First-principles data

Compound; Symmetry; Case; Functional; Result; lab value
CaF6NiSr; Aea2, orthorhombic; -; PBE+U; "lattice parameter a 5.577 Å; b 5.583 Å; c lattice constant 16.52 Å"; -
Al2B3GaN6; P3m1, trigonal; -; r2SCAN; "lattice parameter a 2.861 Å; c lattice constant 14.10 Å; density ρ 3.990 g/cm³; average nearest-neighbor distance 1.658 Å; smallest first-neighbour distance of aluminum 1.799 Å; maximum first-shell bond length around aluminum 1.879 Å"; -
Ga2AlPSb2; P3m1; +2.25% biaxial strain in the (0001) plane; r2SCAN; "lattice parameter a 4.287 Å; c lattice constant 10.20 Å; density ρ 4.508 g/cm³; average nearest-neighbor distance 2.535 Å; smallest first-neighbour distance of antimony 2.641 Å; maximum first-shell bond length around antimony 2.668 Å"; -
C2CrTa2; R-3m, rhombohedral; moments aligned ferromagnetically; PBEsol; "lattice parameter a 3.096 Å; c lattice constant 20.94 Å; density ρ 12.55 g/cm³; average nearest-neighbor distance 2.113 Å"; -
MgGeSn4O6; P4mm; at 1.5 GPa; rev-vdW-DF2; "lattice parameter a 3.832 Å; c lattice constant 13.13 Å; density ρ 5.751 g/cm³; average nearest-neighbor distance 2.142 Å; smallest first-neighbour distance of oxygen 1.972 Å; maximum first-shell bond length around oxygen 2.254 Å"; -
glaserite-type O8Rb3V2Y; -; -; PBE+U; "lattice parameter a 6.083 Å; c lattice constant 8.018 Å"; -
N3Nb2Ti; P-3m1, trigonal; -; PBE; "lattice parameter a 3.065 Å; c lattice constant 7.639 Å; density ρ 7.369 g/cm³; average nearest-neighbor distance 2.168 Å"; -
Mo3W; P2/m, monoclinic; -; PBEsol; "lattice parameter a 2.716 Å; b 4.442 Å; c lattice constant 5.199 Å; density ρ 12.68 g/cm³; average nearest-neighbor distance 2.714 Å; β (conventional cell) 100.0 degrees"; -
N2ScTi; Pmmn, orthorhombic; uniaxial strain ε = -2% along [010]; PBE; "lattice parameter a 3.092 Å; b 4.294 Å; c lattice constant 6.222 Å; density ρ 4.857 g/cm³; average nearest-neighbor distance 2.142 Å; smallest first-neighbour distance of scandium 2.148 Å"; -
tetragonal germania; -; under biaxial strain of -1% in the (001) plane; PBEsol; "lattice parameter a 4.383 Å; c lattice constant 2.905 Å; density ρ 6.226 g/cm³; average nearest-neighbor distance 1.887 Å; smallest first-neighbour distance of oxygen 1.887 Å; maximum first-shell bond length around oxygen 1.894 Å"; unstrained GeO2 (rutile, P42/mnm): a = 4.394, c = 2.852 Å, density = 6.2777 g/cm³ (298 K, X-ray density)
CoNi4Si10; I4/m; at 10 GPa; r2SCAN; "lattice parameter a 8.319 Å; c lattice constant 5.260 Å; density ρ 5.242 g/cm³; average nearest-neighbor distance 2.268 Å; smallest first-neighbour distance of silicon 2.266 Å; maximum first-shell bond length around silicon 2.286 Å"; -
AlCuTi2; Cmmm, orthorhombic; -; r2SCAN; "lattice parameter a 5.399 Å; b 7.721 Å; c lattice constant 2.894 Å; density ρ 5.129 g/cm³; average nearest-neighbor distance 2.699 Å; smallest first-neighbour distance of titanium 2.699 Å"; -
NaSrNi2F7; Imma; -; PBE+U; "lattice parameter a 7.379 Å; b 7.617 Å; c lattice constant 10.53 Å"; -
Al2B3N5; R3m, rhombohedral; uniaxial strain ε = -1.5% along [0001]; PBEsol; "lattice parameter a 2.790 Å; c lattice constant 33.79 Å; density ρ 3.422 g/cm³; average nearest-neighbor distance 1.611 Å; smallest first-neighbour distance of boron 1.506 Å; maximum first-shell bond length around boron 1.692 Å"; -
B6Fe14Y3Zr; P6/mmm, hexagonal; -; PBE; "lattice parameter a 4.999 Å; c lattice constant 13.20 Å"; -
CoRuSi4; P4/mmm, tetragonal; -; PBEsol; "lattice parameter a 3.729 Å; c lattice constant 5.849 Å; density ρ 5.559 g/cm³; average nearest-neighbor distance 2.316 Å"; -